Simulation summary

| Crystal | Space group | System | Functional | Remark | Result |
|---|---|---|---|---|---|
| an O vacancy near the interface of SiO2 on 4H-SiC(11-20) | - | 0.6 Å into the amorphous SiO2 from interface 2, at a site bonded to 1 C + 1 Si | HSE | one site in one model | net spin moment (charge state 0) 0.00 μB; shortest distance across the vacancy, C-Si (charge state 0) 2.10 Å |
| substitutional sodium on an titanium site in a-TiN | - | arithmetic mean over sites | RPBE on r2SCAN geometries | not checked against measurements; a learned potential made the glass; some hops differ from the host atom's; sites were chosen for an easy hop of the host's atom | binding energy to a neighbouring Ti vacancy (positive if they attract) 0.11 eV; activation energy of the vacancy hop relative to Ti's own (barrier difference less binding) -0.89 eV |
| monoclinic HfO2 | P21/c | As on Hf's site, charge -1, no free-carrier scattering, averaged over directions | HSE06 (partly with r2SCAN force constants) + T-matrix and Boltzmann transport | the same calculation in r2SCAN missed its lab check on dopants that give free carriers; the defect's scattering is probably a little low; the host's anharmonic force constants fit less well than usual | lattice thermal conductivity at 300 K (1e17 defects/cm³) 13.1 W/(m K); lattice thermal conductivity at 300 K (1e18 defects/cm³) 13.0 W/(m K); lattice thermal conductivity at 300 K (1e19 defects/cm³) 12.9 W/(m K); lattice thermal conductivity at 300 K (1e20 defects/cm³) 11.7 W/(m K); lattice thermal conductivity at 300 K (1e21 defects/cm³) 7.39 W/(m K) |
| MnP-type PdSi(010) with 14.6 O atoms per nm², deposited at random and annealed | - | mean of 2 samples, 137 Å² surface cell | LAK + Boltzmann transport | the same calculation in r2SCAN missed its lab check on pure metals | diffuseness 1 - p of electron scattering (share of drift momentum lost, 0 if specular) 0.835; added resistivity times thickness per surface of a thick film (averaged over current directions) 18.91 μΩ cm nm; added resistivity times thickness per surface of a thick film (current along [100]) 13.60 μΩ cm nm; added resistivity times thickness per surface of a thick film (current along [001]) 24.23 μΩ cm nm |
| bare amorphous Al2O3 | - | reaction Al(hfac)3* + 3 H* (on O) → Al vacancy holding 3 H + Al(hfac)3(g) at a top Al atom (originally bonded to 3 O), 1.11 nm² cell | rev-vdW-DF2//r2SCAN+rVV10 | not checked against measurements; a state may be metastable; crowded by its periodic images; one patch of a glass that a learned potential made | desorption energy of the etch product 1.80 eV |
| CH₂C(CH)OH on the (111) surface of nickel | - | - | rev-vdW-DF2 | - | net Bader charge on the adsorbate -0.52 e; work function change on adsorption (one adsorbate per 0.85 nm²) -0.62 eV; highest harmonic wavenumber of the adsorbate 3599 cm-1 |
| niobium | Im3̄m, #229 | Co diffusion via vacancies, substitutional on the Nb site, paired with V_Nb | r²SCAN | - | Bader charge of Co (at the transition state) -0.58 e; magnetic moment of Co (at the transition state) 1.70 μB; relaxation volume (at the transition state) -12.6 Å³; shortest Co-Nb distance (at the transition state) 2.72 Å |
| a-In-Ga-O (cation ratio In:Ga = 1:1) | - | Ga atom (bonded to 4 O; 3.47 Å from the defect) at an O vacancy (charge +2; the missing O was bonded to 2 In and 1 Ga; nearest metals In at 2.2 Å, In at 2.2 Å, Ga at 2.3 Å, Ga at 3.5 Å and Ga at 3.5 Å) | r²SCAN | such values missed their lab check; a learned potential made the glass | quadrupole coupling C_Q of ⁷¹Ga 10.0 MHz; field-gradient asymmetry η 0.88 |
| reaction MoH(Cp)* → Mo(Cp)* + H* on Mo(321) | - | - | harmonic transition-state theory on optB88-vdW//rev-vdW-DF2 | the same calculation in rev-vdW-DF2 missed its lab check on barriers | log10 of the forward rate constant in s⁻¹ (200 °C) 12.0; log10 of the forward rate constant in s⁻¹ (300 °C) 12.2; log10 of the forward rate constant in s⁻¹ (400 °C) 12.4; log10 of the backward rate constant in s⁻¹ (300 °C, per site at unit coverages) 11.2 |
| an intermediate of the gas-phase ligand exchange WOCl4 + AlH3 → WH(O)Cl3 + AlH2Cl | - | singlet, with both the old and the new bonds | ωB97M-V//ωB97X-D3(BJ) | not checked against measurements | enthalpy at 298 K relative to the separated reactants -95.3 kJ/mol |
| periodic bulk crystal of HfF₄ | C2/c | etch reaction HfF4(s) + 4 Hhfac(g) → Hf(hfac)4(g) + 4 HF(g) | rev-vdW-DF2//r2SCAN+rVV10 | only r2SCAN+rVV10 has a lab check's verdict | overall reaction energy per atom removed 1.68 eV |
| gas-phase reaction Si(OMe)3(dmae) → Si(OMe)3 + dmae | - | dmae: 2-dimethylaminoethoxo | a collision-limit estimate on CCSD(T)//PBE0-D3(BJ) | not checked against measurements | log10 of an upper bound on the high-pressure rate constant in s⁻¹ (200 °C) -37.6; log10 of an upper bound on the high-pressure rate constant in s⁻¹ (300 °C) -27.3; log10 of an upper bound on the high-pressure rate constant in s⁻¹ (400 °C) -20.1 |
| dipolar dissociation (DD) channel e⁻ + BHCl₂ → Cl⁻ + [BHCl]⁺ + e⁻ (gas phase) | - | - | ωB97M-V//ωB97X-D3(BJ) | not checked against measurements | thermochemical threshold energy at 0 K 9.14 eV |
| silicon | - | Zn-Cu pair (Zn_{Si}–Cuᵢ), charge 0, spin 1/2, about Cs symmetry, nucleus: Si with 4 Si at 2.36 to 2.37 Å, 2.36 Å from the atom with the most spin, mean of 2 alike | DD-PBE0 on HSE06 geometries | the isotropic part lacks core polarization | isotropic ²⁹Si hyperfine coupling a -5.10 MHz; axial ²⁹Si hyperfine coupling b (A∥ = a + 2b) -3.81 MHz |
| α-AlF3(01-12) at its fivefold site | - | reaction Al* + 3 F* + 2 NMe3(g) → Al vacancy + AlF3(NMe3)2(g) at a top Al atom (originally bonded to 5 F), 1.92 nm² cell | HSE06-D3(BJ)//r2SCAN+rVV10 | not checked against measurements | overall reaction energy per atom removed 2.30 eV |
| formation of RhF₅ and CH₃F from RhF₆ and CH₃ via gas-phase abstraction | - | - | PBE0-D3(BJ)//ωB97X-D3(BJ) | the same calculation in ωB97M-V missed its lab check on transition metals' reaction enthalpies | reaction enthalpy at 298 K -271.3 kJ/mol |
| tetragonal (P42/nmc) phase of Hf₀.₅Zr₀.₅O₂ doped with Co on 3.12% of cation sites, with 1.56% of the O sites vacant for charge compensation | - | zero stress, one Zr₁₆Hf₁₅CoO₆₃ special quasirandom structure (SQS) | GGA-PBEsol | the same calculation in r2SCAN+rVV10 missed its lab check; the cell is held, and may deform if free | mean static permittivity (at fixed strain) 68.0; lowest principal static permittivity (at fixed strain) 20.2; middle principal static permittivity (at fixed strain) 84.2; highest principal static permittivity (at fixed strain) 99.6 |
| Be₃Nb | R3̄m, #166 | r2SCAN-optimized geometry | r2SCAN + Boltzmann transport with a constant mean free path | this method missed its lab check | ordinary weak-field Hall coefficient at 295 K (negative if electron-like) (field along a) -4.53 ×10⁻¹⁰ m³/C; ordinary weak-field Hall coefficient at 295 K (negative if electron-like) (field along c) -3.47 ×10⁻¹⁰ m³/C; ordinary weak-field Hall coefficient at 295 K (negative if electron-like) (averaged over directions) -4.18 ×10⁻¹⁰ m³/C |
| rearranged form of bare C54-TiSi2(001), after adsorbing 23.0 H per nm² | - | reaction H(g) → H(surface), lateral cell area of 1.57 nm² | r2SCAN+rVV10 | not checked against measurements; a rebuilt layer, which a real surface needn't reach | mean reaction energy (from zero up to this coverage) -2.48 eV |
| InGaZnO₄ (R3m) containing 1.4×10²¹ cm⁻³ of Ge_Ga defects (11.1% of Ga sites) | - | crystal with separate Ga and Zn layers, neutral dopants in a periodic supercell, undoped r2SCAN lattice parameters, without SOC | HSE06 on r2SCAN geometries | not checked against measurements | Fermi level above the conduction band edge 1.373 eV |
| 4H-silicon carbide | - | Ir in an interstitial position, lowest-energy configuration for each charge state | HSE | not checked against measurements | change in formation energy at a hydrostatic volume change of -1.5% (charge 0) 464 meV; change in formation energy at a hydrostatic volume change of +1.5% (charge 0) -447 meV; change in formation energy at +2% biaxial strain in the (001) plane (charge 0) -1152 meV; change in formation energy at -1% strain under uniaxial stress along [100] in the most favourable orientation (charge 0) 184 meV; change in formation energy at +1% strain under uniaxial stress along [100] in the most favourable orientation (charge 0) -276 meV |
| protolytic ligand substitution of TaCl₅(g) with (CH₃)₂NNH₂(g) that produces Ta(CH₃N(CH₃)NH)Cl₄(g) and releases HCl(g) | - | - | PW6B95-D3(BJ)//ωB97X-D3(BJ) | the same calculation in ωB97M-V missed its lab check on transition metals' reaction enthalpies | reaction enthalpy at 298 K -26.6 kJ/mol |
| hexagonal lanthanum oxide | - | Mo replacing La | DD-RSH-CAM | less sure for a partly filled d or f shell; r2SCAN misplaces the host's 4f levels; the host's gap may be too wide | transition level above valence band (+3/+2) 2.86 eV; transition level below conduction band (+3/+2) 3.43 eV; transition level above valence band (+2/+1) 3.81 eV; transition level below conduction band (+2/+1) 2.47 eV; transition level above valence band (+1/-1) 4.30 eV; transition level below conduction band (+1/-1) 1.98 eV |
| gaseous [MgBr2]2 | - | name: magnesium dibromide dimer | ωB97M-V without VV10//ωB97X-D3(BJ) | not checked against measurements | mean static electronic polarizability 18.7 Å³ |